First-principles data

formula & symmetry & theory & shear modulus [GPa] & Young's modulus [GPa] \\
\hline
CaWMoO7 & P-1 & r2SCAN & 44 & 113 \\
TbMgIn & P-62m & PBE & 39 & 94 \\